Computed values

Calculations on Sm3Ga5HfO14 [P1] with r²SCAN yield a mass per unit volume of 6.82 g/cm^3 and an E_compound − E_competing phases of 64 meV/atom.

With r²SCAN, we obtain for In4Ge5Se4Br2 [R-3m] a mass per unit volume of 4.99 g/cm^3, an E_compound − E_competing phases of 49 meV/atom and a cohesive energy of 3.25 eV/atom.

Calculations on SrAu4Zn2 [I4/mmm] with r2SCAN+rVV10 yield a mass per unit volume of 12.74 g/cm^3, an E_compound − E_competing phases of 26 meV/atom, a cohesive energy of 3.40 eV/atom and a DOS at EF of 0.28 per eV per atom.

With r²SCAN, we obtain for Br2O3Sr2Te [P1] a mass per unit volume of 4.19 g/cm^3, an E_compound − E_competing phases of 132 meV/atom and a cohesive energy of 4.27 eV/atom.

Calculations on SrHgO2 [R-3m] with r2SCAN+rVV10 yield a mass per unit volume of 6.69 g/cm^3, an E_compound − E_competing phases of -131 meV/atom and a cohesive energy of 3.97 eV/atom.

With PBE, we obtain for Ni4SiYb [Cmmm] a mass per unit volume of 8.86 g/cm^3, an E_compound − E_competing phases of -48 meV/atom, a cohesive energy of 4.72 eV/atom and a DOS at EF of 0.93 per eV per atom.

With r²SCAN, we obtain for LaIrB [P213] a mass per unit volume of 10.49 g/cm^3, an E_compound − E_competing phases of 148 meV/atom, a cohesive energy of 6.38 eV/atom and a DOS at EF of 0.82 per eV per atom.

Calculations on Ge3Os2Y3 [Cmcm] with PBE yield a mass per unit volume of 8.86 g/cm^3, an E_compound − E_competing phases of 28 meV/atom, a cohesive energy of 5.72 eV/atom and a DOS at EF of 0.39 per eV per atom.

With PBEsol, we obtain for CuGaPd2 [I4/mmm] a mass per unit volume of 10.66 g/cm^3 and a DOS at EF of 0.24 per eV per atom.

Calculations on AsBrO [P21/c] with r2SCAN+D4 yield a mass per unit volume of 3.90 g/cm^3 and an E_compound − E_competing phases of 3 meV/atom.

Calculations on BeF7N [R3m] with optB86b-vdW yield a mass per unit volume of 2.12 g/cm^3 and an E_compound − E_competing phases of 67 meV/atom.

With r²SCAN, we obtain for marcasite-type FeP2 [Pnnm] a mass per unit volume of 5.18 g/cm^3, an E_compound − E_competing phases of -37 meV/atom and a cohesive energy of 4.25 eV/atom. In the lab, it shows a density of 5.12 g/cm³ (X-ray).

With r²SCAN, we obtain for Ba(BH4)Br [R3m] a mass per unit volume of 3.45 g/cm^3, an E_compound − E_competing phases of 1 meV/atom and a cohesive energy of 3.61 eV/atom.

Calculations on BrFY [R-3m] with optB86b-vdW yield a mass per unit volume of 4.72 g/cm^3.

With r²SCAN, we obtain for CdCuRa2 [Cmcm] a mass per unit volume of 6.53 g/cm^3, an E_compound − E_competing phases of 58 meV/atom, a cohesive energy of 2.05 eV/atom and a DOS at EF of 0.71 per eV per atom.

Calculations on Au2Nb [P6/mmm] with r²SCAN yield a mass per unit volume of 15.67 g/cm^3, an E_compound − E_competing phases of -29 meV/atom, a cohesive energy of 4.56 eV/atom and a DOS at EF of 0.27 per eV per atom.

With r²SCAN, we obtain for BaBi2O4 [C2/m] a mass per unit volume of 6.82 g/cm^3 and a cohesive energy of 4.40 eV/atom.

With r²SCAN, we obtain for PdRe3 [P63/mmc] a mass per unit volume of 18.96 g/cm^3, an E_compound − E_competing phases of -59 meV/atom, a cohesive energy of 6.74 eV/atom and a DOS at EF of 0.35 per eV per atom.

With r²SCAN, we obtain for B2HLu3Si3 [P-62m] a mass per unit volume of 7.87 g/cm^3, an E_compound − E_competing phases of 104 meV/atom, a cohesive energy of 5.21 eV/atom and a DOS at EF of 0.28 per eV per atom.

Calculations on HP-Bi2O3 [P31c] with r²SCAN yield a mass per unit volume of 9.64 g/cm^3, an E_compound − E_competing phases of 35 meV/atom and a cohesive energy of 3.87 eV/atom. Experimentally, Bi2O3 (monoclinic, P21/c) has a cohesive energy of 3.573 eV per atom (0 K). Experimentally, Bi2O3 (α (bismite), P21/c) has a density of 9.371 g/cm³ (298 K, X-ray density).

Calculations on GaNa3P2 [Ibam] with r²SCAN yield a mass per unit volume of 2.46 g/cm^3, an E_compound − E_competing phases of -2 meV/atom and a cohesive energy of 2.68 eV/atom.

Calculations on Be3Ir3OsPt [P4mm] with BEEF-vdW yield a mass per unit volume of 17.10 g/cm^3 and a DOS at EF of 0.32 per eV per atom.

Calculations on Ga2H2Hg7Te9 [Amm2] with r2SCAN+D4 yield a mass per unit volume of 7.00 g/cm^3 and an E_compound − E_competing phases of 60 meV/atom.

With PBEsol, we obtain for Al2Cu9LiZn7 [R3m] a mass per unit volume of 7.67 g/cm^3 and a DOS at EF of 0.24 per eV per atom.